When trigonal Y$_{2}$AsSb in No. 156 is calculated with MACE-MPA-0 (machine-learned potential), the shear modulus (VRH average) is 40.82 GPa, the Young's modulus E in the Hill approximation is 101.3 GPa, the C11 is 106.3 GPa, the C12 is 35.08 GPa, the C13 is 45.81 GPa and the C33 is 126.2 GPa. We ran PET-OMat-S (machine-learned potential) on rhombohedral InGeSb in No. 160 and found that its shear modulus (VRH average) is 11.31 GPa, its Young's modulus E in the Hill approximation is 29.52 GPa, its C11 is 46.53 GPa, its C12 is 19.87 GPa, its C13 is 16.16 GPa and its C33 is 33.48 GPa. We ran PET-OMat-S (machine-learned potential) on Ni3CoInBi in P-6m2 and found that its shear modulus (VRH average) is 24.63 GPa, its Young's modulus E in the Hill approximation is 69.49 GPa, its C11 is 184.6 GPa, its C12 is 155.5 GPa, its C13 is 63.96 GPa and its C33 is 233.2 GPa. When O1-nickel dioxide is calculated with rev-vdW-DF2, the shear modulus (VRH average) is 45.28 GPa, the Young's modulus E in the Hill approximation is 112.7 GPa, the C11 is 342.9 GPa, the C12 is 84.75 GPa and the C13 is 21.71 GPa. We ran MACE-MPA-0 (machine-learned potential) on monoclinic La$_{2}$ZnPtO$_{6}$ (lanthanum zinc platinum oxide) in No. 14 and found that its shear modulus (VRH average) is 43.85 GPa, its Young's modulus E in the Hill approximation is 119.1 GPa, its Poisson's ratio (Voigt–Reuss–Hill average) is 0.358, its polycrystalline longitudinal sound velocity is 4.971 km/s, its transverse wave speed c$_{T}$ in a polycrystalline solid is 2.335 km/s and its θ$_{D}$ from elastic constants is 332.0 K. When orthorhombic Cu$_{2}$CdSnSeTe$_{3}$ in No. 39 is calculated with MACE-MPA-0 (machine-learned potential), the shear modulus (VRH average) is 15.36 GPa, the Young's modulus E in the Hill approximation is 41.09 GPa, the maximum zone-centre vibrational frequency of the computational cell is 189.9 cm-1, the configurational energy (Cm ordering taken as zero) is 3.974 meV atom⁻¹, the Poisson's ratio (Voigt–Reuss–Hill average) is 0.338 and the polycrystalline longitudinal sound velocity is 3.312 km/s. When cubic ScIr$_{2}$Cd intermetallic in No. 225 is calculated with PET-MAD-S 1.6 (machine-learned potential), the shear modulus (VRH average) is 80.01 GPa, the Young's modulus E in the Hill approximation is 208.0 GPa, the C11 is 241.7 GPa, the C12 is 139.1 GPa, the C44 is 107.8 GPa and the Poisson's ratio (Voigt–Reuss–Hill average) is 0.300. We ran PET-MAD-S 1.6 (machine-learned potential) on orthorhombic ZrInSn intermetallic in No. 63 and found that its shear modulus (VRH average) is 49.30 GPa, its Young's modulus E in the Hill approximation is 123.1 GPa, its Poisson's ratio (Voigt–Reuss–Hill average) is 0.248, its polycrystalline longitudinal sound velocity is 4.311 km/s, its transverse wave speed c$_{T}$ in a polycrystalline solid is 2.495 km/s and its θ$_{D}$ from elastic constants is 291.2 K. When cubic SrGeBr$_{6}$ in No. 225 is calculated with r2SCAN, the shear modulus (VRH average) is 6.32 GPa, the Young's modulus E in the Hill approximation is 17.18 GPa, the C11 is 50.89 GPa, the C12 is 4.99 GPa and the C44 is 1.58 GPa. When orthorhombic KInS$_{2}$ (potassium indium sulfide) in No. 33 is calculated with PET-OMat-S (machine-learned potential), the shear modulus (VRH average) is 11.74 GPa, the Young's modulus E in the Hill approximation is 29.78 GPa, the Poisson's ratio (Voigt–Reuss–Hill average) is 0.269, the polycrystalline longitudinal sound velocity is 3.497 km/s, the transverse wave speed c$_{T}$ in a polycrystalline solid is 1.967 km/s and the θ$_{D}$ from elastic constants is 210.1 K. When tetragonal Fe$_{2}$CrCSn in No. 123 is calculated with HSE06 (remark: doubtful), the shear modulus (VRH average) is 32.84 GPa, the Young's modulus E in the Hill approximation is 86.02 GPa, the C11 is 153.4 GPa, the C12 is 58.75 GPa, the C13 is 26.49 GPa and the C33 is 150.4 GPa. We ran MACE-MPA-0 (machine-learned potential) on tetragonal Sr$_{4}$Sn$_{3}$O$_{10}$ (strontium tin oxide) in No. 139 and found that its shear modulus (VRH average) is 74.68 GPa, its Young's modulus E in the Hill approximation is 188.0 GPa, its C11 is 245.5 GPa, its C12 is 61.04 GPa, its C13 is 76.52 GPa and its C33 is 249.6 GPa. When orthorhombic ScGaGe (scandium gallium germanide) in No. 63 is calculated with PET-MAD-S 1.6 (machine-learned potential), the shear modulus (VRH average) is 43.07 GPa, the Young's modulus E in the Hill approximation is 110.3 GPa, the Poisson's ratio (Voigt–Reuss–Hill average) is 0.280, the polycrystalline longitudinal sound velocity is 4.973 km/s, the transverse wave speed c$_{T}$ in a polycrystalline solid is 2.747 km/s and the θ$_{D}$ from elastic constants is 346.7 K. When AuBGeS4 in I-4 is calculated with PET-MAD-S 1.6 (machine-learned potential), the shear modulus (VRH average) is 20.87 GPa, the Young's modulus E in the Hill approximation is 56.67 GPa, the C11 is 96.88 GPa, the C12 is 48.57 GPa, the C13 is 55.91 GPa and the C33 is 83.04 GPa. When orthorhombic Cr$_{2}$TaMoC$_{4}$ (chromium tantalum molybdenum carbide) in No. 25 is calculated with MACE-MPA-0 (machine-learned potential), the shear modulus (VRH average) is 137.2 GPa, the Young's modulus E in the Hill approximation is 360.0 GPa, the Poisson's ratio (Voigt–Reuss–Hill average) is 0.313, the polycrystalline longitudinal sound velocity is 7.405 km/s, the transverse wave speed c$_{T}$ in a polycrystalline solid is 3.867 km/s and the θ$_{D}$ from elastic constants is 603.8 K. When orthorhombic Al$_{4}$Sb$_{3}$Se in No. 65 is calculated with MACE-MPA-0 (machine-learned potential), the shear modulus (VRH average) is 30.93 GPa, the Young's modulus E in the Hill approximation is 78.85 GPa, the Poisson's ratio (Voigt–Reuss–Hill average) is 0.275, the polycrystalline longitudinal sound velocity is 4.417 km/s, the transverse wave speed c$_{T}$ in a polycrystalline solid is 2.463 km/s and the θ$_{D}$ from elastic constants is 289.3 K. When Cu1 Ta1 Te5 in Cmcm, No. 63 is calculated with rVV10, the shear modulus (VRH average) is 10.50 GPa, the Young's modulus E in the Hill approximation is 28.19 GPa and the Poisson's ratio (Voigt–Reuss–Hill average) is 0.343. We ran PET-OMAD-S (machine-learned potential) on Rh3Ir5 in I-4m2 and found that its shear modulus (VRH average) is 227.8 GPa, its Young's modulus E in the Hill approximation is 562.1 GPa, its C11 is 601.5 GPa, its C12 is 225.7 GPa, its C13 is 226.9 GPa and its C33 is 600.9 GPa. When GaAlB2As4 in Imm2 is calculated with PET-OMat-S (machine-learned potential), the shear modulus (VRH average) is 52.57 GPa, the Young's modulus E in the Hill approximation is 130.5 GPa, the maximum zone-centre vibrational frequency of the computational cell is 588.3 cm-1, the configurational energy (Amm2 ordering taken as zero) is 27.32 meV atom⁻¹, the Poisson's ratio (Voigt–Reuss–Hill average) is 0.241 and the Vickers hardness H$_{V}$ from an empirical formula is 7.938 GPa. We ran PET-OMat-S (machine-learned potential) on Au7Cu in Fmmm and found that its shear modulus (VRH average) is 9.56 GPa, its Young's modulus E in the Hill approximation is 28.02 GPa, its Poisson's ratio (Voigt–Reuss–Hill average) is 0.465, its polycrystalline longitudinal sound velocity is 2.890 km/s, its transverse wave speed c$_{T}$ in a polycrystalline solid is 0.743 km/s and its θ$_{D}$ from elastic constants is 97.66 K. We ran SevenNet-l3i5 (machine-learned potential) on ZrRhGa in P63/mmc and found that its shear modulus (VRH average) is 16.93 GPa, its Young's modulus E in the Hill approximation is 48.88 GPa, its ΔE relative to P$\bar{6}$2m is 66.99 meV atom⁻¹, its Poisson's ratio (Voigt–Reuss–Hill average) is 0.443, its polycrystalline longitudinal sound velocity is 4.411 km/s and its transverse wave speed c$_{T}$ in a polycrystalline solid is 1.409 km/s. We ran PET-OMat-S (machine-learned potential) on monoclinic PtMoO$_{4}$ (platinum molybdenum oxide) in No. 13 and found that its shear modulus (VRH average) is 82.95 GPa, its Young's modulus E in the Hill approximation is 218.7 GPa, its Poisson's ratio (Voigt–Reuss–Hill average) is 0.318, its polycrystalline longitudinal sound velocity is 6.014 km/s, its transverse wave speed c$_{T}$ in a polycrystalline solid is 3.107 km/s and its θ$_{D}$ from elastic constants is 459.7 K. We ran GFN1-xTB (tight binding) on Ga2Al2As3Sb in R3m and found that its shear modulus (VRH average) is 23.58 GPa, its Young's modulus E in the Hill approximation is 62.65 GPa, its C11 is 95.55 GPa, its C12 is 46.43 GPa, its C13 is 37.99 GPa and its C33 is 112.0 GPa. We ran SevenNet-l3i5 (machine-learned potential) on rhombohedral Ag$_{3}$Ni$_{3}$Al intermetallic in No. 160 and found that its shear modulus (VRH average) is 26.55 GPa, its Young's modulus E in the Hill approximation is 73.35 GPa, its C11 is 143.4 GPa, its C12 is 80.98 GPa, its C13 is 74.88 GPa and its C33 is 180.2 GPa. We ran PET-OMat-S (machine-learned potential) on trigonal Ag$_{2}$Au intermetallic in No. 164 and found that its shear modulus (VRH average) is 20.03 GPa, its Young's modulus E in the Hill approximation is 56.36 GPa, its C11 is 131.6 GPa, its C12 is 87.81 GPa, its C13 is 80.53 GPa and its C33 is 146.4 GPa. When hexagonal Hf$_{4}$PbC$_{2}$Se in No. 187 is calculated with PET-OMat-S (machine-learned potential), the shear modulus (VRH average) is 84.33 GPa, the Young's modulus E in the Hill approximation is 209.9 GPa, the C11 is 246.3 GPa, the C12 is 76.87 GPa, the C13 is 85.71 GPa and the C33 is 243.1 GPa. We ran PET-OMat-S (machine-learned potential) on trigonal VSnGe (vanadium tin germanide) in No. 151 and found that its shear modulus (VRH average) is 64.60 GPa, its Young's modulus E in the Hill approximation is 164.5 GPa, its C11 is 182.0 GPa, its C12 is 65.86 GPa, its C13 is 91.23 GPa and its C33 is 250.7 GPa. We ran PET-OMat-S (machine-learned potential) on monoclinic MoTa$_{2}$Se$_{4}$ (molybdenum tantalum selenide) in No. 12 and found that its shear modulus (VRH average) is 58.63 GPa, its Young's modulus E in the Hill approximation is 146.6 GPa, its Poisson's ratio (Voigt–Reuss–Hill average) is 0.250, its polycrystalline longitudinal sound velocity is 4.324 km/s, its transverse wave speed c$_{T}$ in a polycrystalline solid is 2.497 km/s and its θ$_{D}$ from elastic constants is 306.5 K. When rhombohedral CsSbSeTe in No. 160 is calculated with PET-OMAD-S (machine-learned potential), the shear modulus (VRH average) is 15.23 GPa, the Young's modulus E in the Hill approximation is 39.21 GPa, the C11 is 49.97 GPa, the C12 is 17.83 GPa, the C13 is 21.55 GPa and the C33 is 55.57 GPa. We ran r2SCAN on tetragonal MgCoPt$_{2}$B (magnesium cobalt platinum boride) in No. 123 (lattice fixed to that of MgCoNi$_{2}$B) (remark: doubtful: the run may have ended in a false, metastable or unconverged electronic or spin state) and found that its shear modulus (VRH average) is 136.1 GPa, its Young's modulus E in the Hill approximation is 362.4 GPa, its C13 is 210.8 GPa and its C33 is 359.3 GPa. We ran PET-OMat-S+D3(BJ) (machine-learned potential) on trigonal In$_{3}$As$_{2}$Sb in No. 157 and found that its shear modulus (VRH average) is 22.05 GPa, its Young's modulus E in the Hill approximation is 57.69 GPa, its C11 is 81.39 GPa, its C12 is 39.74 GPa, its C13 is 26.75 GPa and its C33 is 101.7 GPa. When monoclinic SrPbHgO$_{2}$Cl$_{2}$ in No. 8 (lattice fixed to that of BaPbHgO$_{2}$Cl$_{2}$) is calculated with r2SCAN, the shear modulus (VRH average) is 10.40 GPa, the Young's modulus E in the Hill approximation is 27.33 GPa, the Poisson's ratio (Voigt–Reuss–Hill average) is 0.314, the polycrystalline longitudinal sound velocity is 2.527 km/s and the transverse wave speed c$_{T}$ in a polycrystalline solid is 1.315 km/s.